Simulation summary

| compound | system | theory | remark | Ek(slab) after 1 fs [eV] | Ek(slab) after 6 fs [eV] | Ek(slab) after 11 fs [eV] | Ek(slab) after 16.4 fs [eV] | Ek(slab) after 17.5 fs [eV] | Ek(slab) after 23.9 fs [eV] |
|---|---|---|---|---|---|---|---|---|---|
| rearranged form of amorphous SiO2 with F | one impact of a neutral 35 eV Ar atom, incident along the normal, aimed at a point 0.1 Å from the highest Si atom, on a line that passes 0.89 Å from F 0.8 Å above the top and 0.10 Å from Si 0.4 Å below the top, slab at 0 K, depths below the host's highest atom, negative above it | r²SCAN molecular dynamics | one trajectory, not a mean; a learned potential made the glass | 0.00 | 0.00 | 0.04 | 1.91 | 3.43 | 14.26 |